Simulation summary

We ran PBE0-D3(BJ)/SMD//B3LYP-D4 on the reaction in which HO2⁻ in water oxidizes the silicon–silicon bond of the Si model cluster Si(SiH3)(OH)2-SiH3 (1 further explicit water, etchant at 1 mol/L, multistep oxidation) (remark: this method missed its lab check; rough, as its top isn't a saddle; with so few waters the barrier may be far off) and found that its activation free energy at 25 °C (largest rise from the reactants or any earlier minimum) is 30.5 kJ mol⁻¹ and its log10 of the per-bond transition state theory rate in s⁻¹ at 25 °C in 1 M etchant is 7.5.